compound & space group & case & method & result & measured \\
\hline
ordered Cs0.5Rb0.5HI2 & I422, No. 97 & - & PBEsol & lowest ω_opt(Γ) (< 0 if imaginary) 19.62 cm-1; average electronic part of the relative permittivity 3.437; long-wavelength index of refraction (isotropic average) 1.854; refractive index difference ne − no -0.266 & - \\
vanadium monophosphide & I41md, No. 109 & - & LDA & lowest ω_opt(Γ) (< 0 if imaginary) 236.2 cm-1 & - \\
carbon & Fd-3m, No. 227 & +3% (110) biaxial strain, out-of-plane dimension fixed & PBEsol & lowest ω_opt(Γ) (< 0 if imaginary) 1194 cm-1; average electronic part of the relative permittivity 5.992; long-wavelength index of refraction (isotropic average) 2.448 & unstrained C (diamond, Fd-3m): electronic permittivity 5.66 (square of optical refractive index), refractive index 2.417 (average index) \\
barium digermanide & P-3m1, No. 164 & lattice parameters set to BaSi2 values & PBEsol & lowest ω_opt(Γ) (< 0 if imaginary) 118.9 cm-1 & - \\
spinel ZnGa2O4 & Fd-3m & +1.5% uniaxial strain along [110] & r2SCAN & lowest ω_opt(Γ) (< 0 if imaginary) 129.7 cm-1 & - \\
zirconium(IV) sulfide & R-3m, No. 166 & - & rVV10 & lowest ω_opt(Γ) (< 0 if imaginary) 139.8 cm-1 & - \\
Cd2HgSSe2 & P3m1 & - & r2SCAN & lowest ω_opt(Γ) (< 0 if imaginary) 22.96 cm-1 & - \\
YTaAs & I4/mmm, No. 139 & biaxially strained by +2.25% in the (001) plane & HSE06 & lowest ω_opt(Γ) (< 0 if imaginary) 119.0 cm-1 & - \\
caesium germanium bromide & Pnma, No. 62 & - & HSE06 & lowest ω_opt(Γ) (< 0 if imaginary) -84.74 cm-1 & - \\
BaWO3 & Pm-3m, No. 221 & - & WC & lowest ω_opt(Γ) (< 0 if imaginary) 127.5 cm-1 & - \\
TiWAl & P63/mmc & - & HSE06 & lowest ω_opt(Γ) (< 0 if imaginary) 29.52 cm-1 & - \\
Ti2Au2CuZnAl2 & P-4m2, No. 115 & - & PET-MAD-S 1.6 (machine-learned potential) & lowest ω_opt(Γ) (< 0 if imaginary) -33.62 cm-1 & - \\
NiSn4 & I4/mmm, No. 139 & - & MACE-MPA-0 (machine-learned potential) & lowest ω_opt(Γ) (< 0 if imaginary) 18.53 cm-1 & - \\
Y2B & R-3m, No. 166 & lattice parameters set to Y2C values & rev-vdW-DF2 & lowest ω_opt(Γ) (< 0 if imaginary) 111.8 cm-1 & - \\
Mg3Pt2ZnGa3 & P-62m, No. 189 & - & PBEsol & lowest ω_opt(Γ) (< 0 if imaginary) 80.18 cm-1; basal-plane resistivity due to electron-phonon scattering at 300 K 12.39 μΩ·cm; 300 K lattice-scattering resistivity along c 11.94 μΩ·cm; λ 0.339; electronic MFP λe (T = 300 K) 12.67 nm & - \\
quaternary Heusler MnCoNiSn & F-43m & +1% biaxial strain in the (001) plane & r2SCAN & lowest ω_opt(Γ) (< 0 if imaginary) 187.9 cm-1 & - \\
WCu3 & Pm-3m, No. 221 & - & r2SCAN & lowest ω_opt(Γ) (< 0 if imaginary) 123.2 cm-1 & - \\
Na2Hf2O5 & C2/m, No. 12 & - & r2SCAN & lowest ω_opt(Γ) (< 0 if imaginary) 33.87 cm-1; average electronic part of the relative permittivity 2.904; long-wavelength index of refraction (isotropic average) 1.704 & - \\
CaCd3O4 & Pmmm & - & PBEsol & lowest ω_opt(Γ) (< 0 if imaginary) 97.88 cm-1 & - \\
ScNbO4 & Pnc2 & - & r2SCAN & lowest ω_opt(Γ) (< 0 if imaginary) 154.0 cm-1 & - \\
TiRuRhGe & F-43m, No. 216 & lattice parameters set to MnRuRhGe values & PBEsol & lowest ω_opt(Γ) (< 0 if imaginary) 136.6 cm-1 & - \\
Cu2TeF6 & R-3 & - & PET-MAD-S 1.6+D3(BJ) (machine-learned potential) & lowest ω_opt(Γ) (< 0 if imaginary) -75.37 cm-1 & - \\
KNa3S2 & P-4m2 & - & PBEsol & lowest ω_opt(Γ) (< 0 if imaginary) 85.60 cm-1; average electronic part of the relative permittivity 3.501; lattice thermal conductivity (κxx + κyy + κzz)/3 at 300 K 1.378 W/m-K; lattice thermal conductivity perpendicular to the c axis at 300 K 1.487 W/m-K; lattice thermal conductivity κL along c at 300 K 1.158 W/m-K; direction-averaged lattice contribution to the thermal conductivity at 300 K with every element isotopically pure 1.379 W/m-K & - \\
CsAgPo & P4/nmm, No. 129 & - & CAM-B3LYP+SOC & lowest ω_opt(Γ) (< 0 if imaginary) 22.72 cm-1 & - \\
In2Al5As5P2 & R3m, No. 160 & - & PBEsol & lowest ω_opt(Γ) (< 0 if imaginary) 30.55 cm-1 & - \\
Co2FeSn & P4/mmm, No. 123 & - & PBEsol & lowest ω_opt(Γ) (< 0 if imaginary) 113.8 cm-1 & - \\
BaCaOS & P63mc, No. 186 & - & PBEsol+U & lowest ω_opt(Γ) (< 0 if imaginary) 49.35 cm-1; average electronic part of the relative permittivity 4.055; long-wavelength index of refraction (isotropic average) 2.014; refractive index difference ne − no -0.011 & - \\
W3Cu2Al3 & P3m1, No. 156 & - & PET-OMat-S (machine-learned potential) & lowest ω_opt(Γ) (< 0 if imaginary) 86.84 cm-1 & - \\
CaTiF6 & Fm-3m & - & HSE06 & lowest ω_opt(Γ) (< 0 if imaginary) 26.81 cm-1 & - \\
IrCuZn4 & P4/mmm & - & HSE06 & lowest ω_opt(Γ) (< 0 if imaginary) 45.43 cm-1 & - \\
ordered In0.5Al0.5Zr3 & P4/mmm, No. 123 & - & PET-OMat-S (machine-learned potential) & lowest ω_opt(Γ) (< 0 if imaginary) 107.3 cm-1 & - \\
BaVZnF6 & P312, No. 149 & - & MACE-MPA-0+D3(BJ) (machine-learned potential) & lowest ω_opt(Γ) (< 0 if imaginary) 55.03 cm-1 & - \\